compound	case	functional	remark	result
(2×2)-O/Ru(0001) with 1/4 ML of O at hcp sites	HfCl4 adsorbed on a full inhibitor layer of aniline (bound by aniline → C6H6N* + ½ H2; 4.0 per nm²), less one molecule per cell,, 1.76 nm² cell	r2SCAN+rVV10	not checked against measurements	energy change on adsorption of the intact molecule (negative if bound) -2.20 eV
amorphous WO3, OH coverage 4.1 nm⁻² (native WOx model)	reaction C4H10O3P* + H2O → BuPO3H2 + OH* at a full inhibitor layer of butylphosphonic acid (bound by BuPO3H2 + OH* → PC4H10O3* + H2O; 1.4 per nm²), 1.46 nm² cell, gas at 10 Pa	transition-state theory on rev-vdW-DF2//r2SCAN+rVV10	r2SCAN+rVV10 missed its lab check on layers' densities and losses; one patch of a glass that a learned potential made; with estimated vibrations	E_a for desorption of the gaseous product (Arrhenius, 250 °C) 1.14 eV; log10(k_des/s⁻¹) of the gaseous product at 250 °C 8.4
clean (100)-oriented TiN surface	reaction Ru(EtCp)(NC4H4) → C11H12NRu* + H* (by C-H scission, on the surface's metal atoms; Ru(EtCp)(NC4H4) = (ethylcyclopentadienyl)(pyrrolyl)ruthenium), 1.16 nm² cell	optB88-vdW//r2SCAN+rVV10	r2SCAN+rVV10 missed its lab check on barriers; a structure isn't fully relaxed	apparent barrier (transition state vs. separated reactants) -0.58 eV; greatest barrier out of a local minimum on the reaction path 2.07 eV
hydroxylated rutile SnO2(110) with terminal and bridging OH at 4.7 and 4.7 per nm² respectively	reaction O-H* + HfCp(NMe2)3 → O-Hf(NMe2)3* + CpH (with further changes of bonds; HfCp(NMe2)3 = (cyclopentadienyl)tris(dimethylamido)hafnium), 1.29 nm² cell, gas at 10 Pa	transition-state theory on rev-vdW-DF2//r2SCAN+rVV10	this method missed its lab check on sticking probabilities; a higher saddle may lie on the way; a lower path may exist; an electron probably moves on adsorption; other bonds change too; sensitive to the slab's thickness; with estimated vibrations	log10 of the net turnover frequency in s⁻¹ at 150 °C, neglecting competing reactions -8.4; log10 of the net turnover frequency in s⁻¹ at 250 °C, neglecting competing reactions -7.6; log10 of the net turnover frequency in s⁻¹ at 350 °C, neglecting competing reactions -7.1; log10 of the net turnover frequency in s⁻¹ at 450 °C, neglecting competing reactions -6.7